First-principles data

nitrogen incorporated in place of oxygen in a low-density amorphous InGaZnO4 network (mass density 4.75 g/cm³) (first shell of the O site before the defect is introduced: Ga at 1.83 Å, Zn at 2.00 Å, In at 2.06 Å) was studied in DFT-r2SCAN (remark: a learned potential made the glass; not checked against measurements, and a related check on crystals missed; the RPA puts such levels lower in energy; one site in one model), where its (+1/-1) level's depth below the conduction band minimum equals 0.79 eV.
Within r2SCAN+rVV10, a free-standing ZrO2 slab (parent phase: tetragonal P42/nmc, orientation: (112), cation layers: 8) (orientation given for a 3.6 × 3.6 × 5.2 Å bulk cell, each surface carrying 5 adsorbed H2O per 37 Å²) (remark: not checked against measurements; it may have no barrier to the lower form; some molecules are loosely bound and turn easily; sensitive to the arrangement of H; only metastable; the k-mesh can miss a band edge) is found to have a VBM depth below the mean vacuum level of the two faces of 6.00 eV, an electron affinity averaged over both surfaces of 1.23 eV and a theoretical E_gap (counting any surface states) of 4.77 eV.
In-doped Si3Ge (P-4m2, 1.04% of Si sites substituted, 3.8×10²⁰ cm⁻³) (ordered alloy, periodic array of neutral dopants, site beside 2 Si and 2 Ge, at the undoped r2SCAN lattice, site symmetry mm2, no spin-orbit coupling) was studied in DFT-r2SCAN (remark: not checked against measurements; another form is close in energy, and other methods may prefer it), where its energy of the conduction valley at 0.33 of the way from Γ to Z relative to the band edge (undoped host) equals 0.189 eV and its change on doping in the energy of the conduction valley at 0.33 of the way from Γ to Z relative to the band edge equals 0.004 eV.
the gas-phase dissociative electron attachment e⁻ + n-C6H14 → nBu + C2H5⁻ (parent molecule: hexane) was studied in PBE0-D3(BJ)//ωB97X-D3(BJ) (remark: not checked against measurements), where its 0 K thermochemical limit for the reaction equals 3.97 eV.
Tetrakis(dimethylamido)hafnium adsorbed on a full inhibitor layer of trichloro(propyl)silane (bound by Si(nPr)Cl3 + H* → SiC3H7Cl2* + HCl; 2.5 per nm²), less one molecule per cell, on a-HfO2 with a surface OH coverage of 6.7 per nm² (supercell area 1.19 nm², p_gas = 10 Pa) was studied in transition-state theory on HSE06-D3(BJ)//r2SCAN+rVV10 (remark: not checked against measurements; one patch of a glass that a learned potential made; with estimated vibrations), where its base-10 logarithm of the equilibrium fractional coverage of the intact adsorbate at 250 °C, without reactions equals -5.1.
Within scalar-relativistic Hartree-Fock, an isolated neutral Ne–K atom pair (lowest state found, referenced to the free atoms) (remark: not checked against measurements) is found to have an E_int at R = 0.4 Å of 916.6 eV, an E_int at R = 0.45 Å of 694.5 eV, an E_int at R = 0.5 Å of 519.3 eV, an E_int at R = 0.6 Å of 290.3 eV, an E_int at R = 0.7 Å of 170.7 eV and an E_int at R = 0.8 Å of 107.0 eV.
the step in which adsorbed CH3C(CH)CHC(CH3)CH2O and adsorbed O react to give adsorbed CH3C(C)CHC(CH3)CH2O and adsorbed OH on Ru(10-11) was studied in RPBE//rev-vdW-DF2 (remark: not checked against measurements), where its ΔE of reaction with adsorbates at infinite separation equals 0.15 eV.
Within ωB97M-V//ωB97X-D3(BJ), gaseous MoCl2(PMe3)⁻ (sextet, anion of: dichloro(trimethylphosphine)molybdenum) (remark: the doublet is spin-contaminated, so the true gap may differ much; a ground state's spin is unsure) is found to have an electronic energy of the doublet state relative to the sextet state of 0.41 eV.
the loss of one N(CH3)2 ligand from Al(N(CH3)2)3Br* to form Al(N(CH3)2)2Br* + N(CH3)2* on the Al-terminated Al3Ta(110) facet was studied in optB88-vdW//rev-vdW-DF2 (remark: this method puts whole depositions too far uphill), where its ΔE of reaction with adsorbates at infinite separation equals -0.97 eV.
Within rev-vdW-DF2//r2SCAN+rVV10, Cr(CO)6 adsorbed on hydroxylated α-Al2O3(0001), with 15.3 bridging OH per nm² (coverage 0.73 per nm², intact) (remark: not checked against measurements) is found to have an electronic adsorption energy ΔE_ads, exothermic negative of -0.37 eV.
Within ωB97M-V/SMD//B3LYP-D4, the second transition state in the aqueous cleavage of the Si-N bond of Si(NHSiH3)2F-NHSiH3 (a cluster model of silicon nitride) by HF (3 further explicit waters, etchant at 1 mol/L, associative path; at this point: H transfer) is found to have a WBI of the Si–N bond to the leaving group of 0.63, an intrinsic atomic orbital partial charge on the central silicon atom of 1.82 e and an IAO atomic charge on the departing N atom of -1.09 e.
W(CH3)4 on Si-terminated tetragonal WSi2(112) was studied in rev-vdW-DF2 (remark: this method missed its lab check; some starts fell apart, so it may be short-lived), where its E_form (ref. W(s), CH4(g), H2(g)) equals 3.33 eV.